We ran hybrid DFT (HSE06) on the point defect Na_Ti in B11 TiAu [P4/nmm] (with 5% sodium) and found that its average DOS within approximately ±0.4 eV of the Fermi level is 0.466 states/eV per atom.

We ran GAM on In substituting for Si (13-fold site) in Zr5Si4 [P63/mcm] (1 in 16) (remark: doubtful: it includes the strain energy of another functional's geometry) and found that its substitution energy E_sub is 2.0 eV.

We ran DFT-PBEsol on the (100) surface of In5P3Sb2 [C2] (4.8 Å film) and found that its work function is 4.1 eV.

We ran PET-MAD-S 1.6 (machine-learned potential) on Zn2InAsN4 [Pmn2_1] and found that its compression modulus is 160 GPa.

When a neutral Ni-on-Au antisite in Ni2AuSn2 [P3m1] (30-atom cell) is calculated with DFT (r2SCAN), the average DOS within approximately ±0.4 eV of the Fermi level is 0.406 states/eV per atom.

We ran DFT (r2SCAN) on a (001) slab of inverse perovskite Ba3SiO (3.7 Å thick) and found that its VBM depth below vacuum is 2.1 eV.

When InGa2P3 [P2] is calculated with DFT (r2SCAN), the lattice parameter a is 5.599 Å, the unit-cell parameter b is 5.617 Å and the cell length c is 8.843 Å.

We ran DFT-PBEsol on Li substituting for Pb in rock-salt PbSe [Fm-3m] (1 in 16) and found that its calculated E_LUMO − E_HOMO is 0.000 eV.

When the point defect Ce_Sr in infinite-layer SrCuO2 [P4/mmm] (1 out of 8) is calculated with MGGAC (remark: doubtful), the average DOS within approximately ±0.4 eV of the Fermi level is 0.278 states/eV per atom.

When a (101) slab of La4YGa5 [P4/mmm] (14.4 Å thick) is calculated with DFT (r2SCAN), the average nearest-neighbor distance is 3.047 Å, the film thickness t from the outermost nuclear positions is 14.26 Å and the minimum atomic pair distance r_min is 2.695 Å.

We ran DFT (r2SCAN) on the point defect Se_I in FrIBrCl [R3m] (1 out of 8) and found that its M_tot per cell is 1 μB and its maximum atom-resolved spin moment is 0.468 μB.

We ran hybrid DFT (HSE06) on the point defect N_i^0 in TaWMo2N4 [C2] (24-site supercell, all Δμ = 0 relative to the elemental phases) (remark: doubtful: it includes the strain energy of another functional's geometry) and found that its ΔE_f is 2.4 eV.